r²SCAN predicts that a Ga atom (bonded to 4 O; to 5 O without the defect; 3.21 Å from the defect) at interstitial H (charge -1; as a hydroxyl; nearest metals Ga at 2.6 Å, Zn at 2.6 Å, Ga at 2.7 Å, Zn at 2.7 Å and In at 3.0 Å) in melt-quenched amorphous InGaZnO4 (quench rate 270 K/ps) (remark: not checked against measurements; a learned potential made the glass; it may ionize in a larger cell; metals trap two of the electrons, and in HSE06 such forms are almost never as stable as charge +1; includes a lasting rearrangement of the glass; without the cell's charged background, about 0.2 eV higher per unit of positive charge; with the core hole its sign may differ) has an initial-state ΔBE(Ga 1s) vs. the Ga mean in the defect-free film of 0.46 eV and a defect-induced initial-state shift in the Ga 1s binding energy of the same atom of 0.41 eV.